Calculated properties

With r²SCAN on HSE06 geometries, we obtain for Ir on Si's site in alpha-quartz SiO2 (P3221) (charge 0, spin 3/2, about C1 symmetry, nucleus: O with 1 Si at 1.62 Å and 1 Ir at 1.86 Å, 1.86 Å from the atom with the most spin, mean of 2 alike) (remark: in a test radical the isotropic part was over 25% off the all-electron value) an isotropic hyperfine interaction with the oxygen-17 nucleus of -12.6 MHz and a ¹⁷O dipolar hyperfine coupling T (A∥ = a_iso + 2T) of -7.63 MHz.

Calculations on a complex of the oxygen vacancy and oxygen-site nitrogen in sapphire (Al2O3) (charge +2, spin 1/2, about C1 symmetry, nucleus: O with 4 Al at 1.86 to 2.03 Å, 2.5 Å from the atom with the most spin) with r²SCAN on HSE06 geometries (remark: in a test radical the isotropic part was over 25% off the all-electron value) yield an isotropic hyperfine interaction with the oxygen-17 nucleus of -11.1 MHz and a ¹⁷O dipolar hyperfine coupling T (A∥ = a_iso + 2T) of -5.70 MHz.